Compound, Case, Theory, Remark, "Infrared intensity (per cell, field normal to the surface) [km/mol]"
"(001) face of silicon (2×1 structure, rest of the surface covered with H)", "band of the bend of H bonded to Ge and Si (the higher in wavenumber of 2 such; one mode per cell) at the reacting site after the step Cl* + H* → HCl(g) (with both atoms from the first of two neighbouring top atoms that aren't dimerised (SiH-Cl and GeH-H); each site atom also has an outer H), 2.4 nm² cell", r²SCAN+rVV10, "not checked against measurements; this method's intensities are noisy on Si and Ge, and weak ones by twofold or more; the product may have lower forms", 0.8
amorphous SiO2 with 4.1 OH per nm², "band of the Si-O stretch of O bonded to Hf and Si (mixed with the antisymmetric Hf-O stretch of O bonded to Hf and Si; the 3rd highest in wavenumber of 3 such; one mode per cell) at the reacting site after the step O-H* + (O)2HfCl2* → (O)3HfCl* + HCl (earlier: HfCl4 binds at O-H and loses Cl as HCl, then the grafted group loses Cl as HCl to another O-H), 1.5 nm² cell", r²SCAN+rVV10, "not checked against measurements; one small patch, and a learned potential made the glass; the product may have lower forms", 14